According to DFT (r2SCAN), a Zn atom (bonded to 4 O; to 5 O without the defect; 2.38 Å from the defect) at an O vacancy with one H 3.5 Å away (charge -1; as H on metal; the missing O was bonded to 3 In and 1 Zn; the metals nearest to the vacant site are Zn at 1.5 Å, Zn at 1.7 Å, Zn at 1.8 Å, Zn at 2.4 Å and Zn at 3.2 Å) in amorphous InGaZnO4 (remark: not checked against measurements; a learned potential made the glass; metals trap two of the electrons, and in HSE06 such forms are almost never as stable as charge +1; includes a lasting rearrangement of the glass; without the cell's charged background, about 0.2 eV higher per unit of positive charge; with the core hole its sign may differ) has an initial-state Zn 1s core-level binding energy shift relative to the Zn average in the defect-free film of 0.20 eV and an initial-state Zn 1s core-level binding energy shift relative to the same atom in the defect-free structure of 0.03 eV. At the optB88-vdW//rev-vdW-DF2 level, the reaction Sc(Me-amd)Cp2* → Sc(CH3NC(CH3)NCH2)Cp2* + H* on Al/Sc-terminated Al3Sc(111) precovered with 2.0 Me-amd per nm² (2.03 nm² cell, Me-amd: N,N'-dimethylacetamidinate) (remark: the same calculation in rev-vdW-DF2 missed its lab check on clean surfaces' barriers; it binds differently on the clean surface) shows a ΔΔE_TS (covered − clean, each vs. gas phase) of 0.16 eV. According to HISS, an In vacancy near the interface of Al2O3 on In-terminated InP(001) (interface 1 (Al2O3 on the upper cation-terminated (001) face of InP), 1.2 Å into InP, bonded to 2 O + 2 P) (remark: one site in one model; the defect moves or rebonds away from this site; includes a wider rearrangement of the stack; not converged with the cell's size; a charge may be bound only by the small cell; the same calculation in HSE06 missed its lab check) has an effective Hubbard correlation energy U of the defect at charge +2 of -0.42 eV and an effective Hubbard correlation energy U of the defect at charge +1 of 0.98 eV. According to RPBE//rev-vdW-DF2, AlCl on AlCl-covered Al/Rh-terminated RhAl(110) (4.9 AlCl per nm² precoverage) (surface cell area 1.01 nm²) (remark: the same calculation in rev-vdW-DF2 missed its lab check on clean surfaces) has a chemisorption or physisorption energy (negative if bound) of -2.18 eV and a change in E_ads with respect to the pristine surface (positive = less strongly bound) of 0.49 eV. At the r2SCAN+rVV10 level, a C atom (bonded to 3 H and C) of intact adsorbed EtOH on TiO2(001) (anatase, hydroxylated, terminal OH at 4.7 nm⁻²) (coverage 0.78 × 10¹⁴ cm⁻²) (remark: the real surface's full reconstruction is left out) shows a C–H bond length of 1.09 Å, a length of the C–C bond of 1.51 Å and a perpendicular height above the outermost heavy atom of the adsorbate-free substrate of 1.8 Å. At the r2SCAN+rVV10 level, the etch step *GaBr + HBr(g) → *GaBr-Br + H (on 1 N), where Br is shared with Ga (HBr splitting its H-Br bond; once the site has reacted with 1 HBr) on bare GaN(10-10) (0.99 nm² cell) (remark: other bonds change too; the product isn't quite the equation's) shows a ZPE correction to ΔE_rxn (product relative to separated reactants) of 0.16 eV. According to optB88-vdW//rev-vdW-DF2, CH3 on Al-terminated Al3Ti(110) with 3.6 preadsorbed N(CH3)2 per nm² (surface cell area 1.4 nm²) (remark: the same calculation in rev-vdW-DF2 missed its lab check on clean surfaces) has a chemisorption or physisorption energy (negative if bound) of -2.05 eV and a change in E_ads with respect to the pristine surface (positive = less strongly bound) of -0.10 eV. According to DFT (r2SCAN), an In atom (bonded to 6 O at 2.07 to 2.38 Å) in amorphous mixed oxide of indium, gallium and zinc in the atomic proportions 1:2:1 (non-defective cell, melt-quench realization 5) (remark: such values missed their lab check, which had only other elements; a learned potential made the glass) has a ¹¹⁵In quadrupolar coupling constant C_Q of 255 MHz and a quadrupolar asymmetry of 0.74. According to DFT (r2SCAN), an interstitial Li atom (Li_{i}) in rhombohedral BaO3Ti (remark: this charge state isn't settled) has a d_min(Li–O), q = 0 of 1.92 Å. According to LAK on r2SCAN geometries, an H atom (neighbours Zn at 1.64 Å (which has 3 O), Ga at 1.66 Å (4 O), In at 2.23 Å (4 O); nearest O at 2.33 and 2.48 Å) at an O vacancy with one H 3.6 Å away (charge 0; as H on metal; the missing O was bonded to 1 In, 1 Ga and 1 Zn; the metals nearest to the vacant site are In at 1.9 Å, In at 2.0 Å, In at 2.1 Å, In at 3.3 Å and In at 3.8 Å) in amorphous mixed oxide of indium, gallium and zinc in the atomic proportions 2:1:2 (remark: a learned potential made the glass; this form is never the stable one in HSE06) has a s contribution to the local spin moment in the PAW sphere of 0.004 electrons. According to harmonic transition-state theory on rev-vdW-DF2, the reaction H2* → 2 H* on Si-terminated TaSi2(10-12) precovered with 15.7 H per nm² (surface cell area 1.53 nm²) (remark: this method missed its lab check on clean surfaces' barriers; the layer has a lower arrangement that the search missed; the surface itself rearranges; counts from the reactant's rearranged layer; the search may have missed a lower arrangement of the layer; DFT didn't follow the whole path) has a log10 of the reactive sticking coefficient at 300 °C, neglecting site blocking by the layer of -10.8. According to DFT (r2SCAN), an O atom (bonded to 3 In at 2.05 to 2.13 Å) in amorphous oxide of In and Ga in the atomic ratio 1:1 (non-defective cell, melt-quench realization 7) (remark: such values missed their lab check; a learned potential made the glass) has a ¹⁷O quadrupolar coupling constant C_Q of 5.04 MHz and a quadrupolar asymmetry of 0.55. At the HISS level, an N dangling bond (backed by two Si) near the interface of SiO2 on Si3N4 (model 2) (distance from interface 2 into the amorphous Si3N4: 2.9 Å) (remark: one site in one model; shallow levels aren't counted) shows a preferred charge state for a Fermi level at the valence band top of amorphous Si3N4 of 0.00 e and an equilibrium charge state at EF = EC in a-Si3N4 of -1 e. According to r2SCAN on HSE06 geometries, Hg substituting for Si (Hg_{Si}) in low quartz (O2Si) (charge -1, spin 1/2, about C2 symmetry, nucleus: O with 2 Si at 1.60 to 1.63 Å, 4.66 Å from the atom with the most spin, mean of 2 alike) has a ¹⁷O NQCC of -5.01 MHz and a N↑ − N↓ in the atom's Voronoi cell of 0.013 electrons. According to RPBE//rev-vdW-DF2, the reaction CH3OH* → CH3* + OH* on Rh(111) precovered with 3.0 CH2CHCH2 per nm² (1.01 nm² cell) (remark: a lower path, on which other bonds change too, may exist; the reactant is unbound in this method, so this means little) has an Ea from the adsorbed reactant of 2.35 eV. At the hybrid DFT (HSE06) level, Mg-doped m-Hf0.25Zr0.75O2 (P21/c), 3.12 cat% Mg, with 1.56% compensating O vacancies (fully relaxed Zr24Hf7MgO63 supercell, one special quasi-random structure) (remark: not checked against measurements) shows a calculated bandgap (counting any defect levels) of 5.36 eV. According to DFT (r2SCAN), Hf on Si's site next to Si on N's site in β-Si3N4 [P63/m] (charge +3, on the N site with 3 Si at 1.73 to 1.74 Å) (remark: the vacancy's electrons may be shared out unevenly) has an average Bader charge of 3 N atoms 3.4 Å from the defect center of -2.30 e and a N Bader charge (one atom, 4.5 Å from the defect center) of -2.34 e. According to ωB97M-V/C-PCM//B3LYP-D4, the Si-O bond-breaking step in wet etching of Hf silicate by aqueous H3PO4 (cluster model SiF3-OHf(OH)3) (associative pathway, 3 additional explicit waters, etchant concentration 1 mol/L) (remark: this method missed its lab check; the change with temperature is unreliable; the metal has fewer neighbors than in many solids, so may react far more easily than its film; the metal may hold too few waters; forms with a further bridge, which can be much lower, were left out) has a log10 of the per-bond transition state theory rate in s⁻¹ at 80 °C in 1 M etchant of 3.9 and a log10 of the per-bond transition state theory rate in s⁻¹ at 160 °C in 1 M etchant of 5.7. According to r2SCAN ΔSCF on r2SCAN+rVV10 geometries, a C atom (bonded to 3 H and C) of intact adsorbed acetic acid on hydroxylated hexagonal La2O3(0001), with 10.0 OH per nm² (coverage 0.83 per nm²) (remark: its lab check passed, but had no case like this; one of several forms of this termination; the surface is metastable, as it has a lower form; at best metastable, as a reacted form is lower; a bond of the surface opens; a little less sure, as it converged slowly) has a binding energy Eb of the carbon 1s level with respect to the vacuum level of the surface without adsorbates (calibrated to one measured line) of 288.97 eV. According to DFT (r2SCAN), an O atom (bonded to 2 Ga and 1 Zn; 3.28 Å from the defect) at an O vacancy holding one H (charge -1; as H on metal; the missing O was bonded to 3 Ga; nearest metals Ga at 1.8 Å, Ga at 1.8 Å, Ga at 1.9 Å, Zn at 3.6 Å and Ga at 3.6 Å) in amorphous oxide of Ga and Zn in the atomic ratio 5:1 (remark: such values missed their lab check; a learned potential made the glass; metals trap two of the electrons) has a ¹⁷O quadrupolar coupling constant C_Q of 4.25 MHz and a quadrupolar asymmetry of 0.45. At the PBEsol ΔSCF on r2SCAN+rVV10 geometries level, a surface Ti atom (bonded to 5 N, and to O of the adsorbate; 0.1 Å above the adsorbate-free surface's top heavy atom) beside intact adsorbed SOCl2 on bare TiN(100) (coverage 0.86 per nm²) (remark: its lab check passed, but had no case like this; partly dissociated, with a bond stretched by over 18%; its calibration, in a metal, may not carry over; at best metastable, as a reacted form is lower) shows a Ti 2p3/2 binding energy (referenced to the Fermi level, calibrated to one measured line) of 455.12 eV. According to hybrid DFT (HSE06), a B–B defect pair (B_{Mg}–B_{Mg}) in periclase (MgO) (charge +1, spin 1/2, about C2 symmetry, nucleus: O with 6 Mg at 2.08 to 2.20 Å, 2.79 Å from the atom with the most spin, mean of 2 alike) (remark: this charge is never the stable one) has a ¹⁷O A_iso of -1.89 MHz, a ¹⁷O dipolar hyperfine coupling T (A∥ = a_iso + 2T) of -0.34 MHz, a ¹⁷O NQCC of 0.64 MHz, a η_EFG of 0.19 and a N↑ − N↓ in the atom's Voronoi cell of 0.001 electrons. At the PBEsol on r2SCAN geometries level, W diffusion via vacancies in Si2Ti [Cmcm, orthorhombic] (replacing titanium, paired with a titanium vacancy, axes a < c < b, rich limits from the pure elements or spontaneous vacancy formation, competing compounds not considered) (remark: the same calculation in r2SCAN missed its lab check; an upper bound; diffusion in real samples may be far faster) shows an activation energy for diffusion including vacancy formation in the titanium-rich limit of 8.30 eV and an activation energy for diffusion including vacancy formation in the silicon-rich limit of 6.29 eV. At the hybrid DFT (HSE06) level, an In–Ga defect pair (In_{Sn}–Ga_{Sn}) in rutile O2Sn (charge -1, spin 1/2, about Cs symmetry, nucleus: Ga with 6 O at 1.91 to 2.13 Å, part of the defect, 2.13 Å from the atom with the most spin) shows a ⁶⁹Ga nuclear quadrupole coupling eQV_zz/h of -8.93 MHz, a η_EFG of 0.58, a N↑ − N↓ in the atom's Voronoi cell of -0.007 electrons, an atomic s spin population ρs (PAW sphere) of -0.002 electrons, a p-orbital spin population in the atom's PAW sphere of -0.005 electrons and a Nd↑ − Nd↓ in the atom's PAW sphere of -0.001 electrons.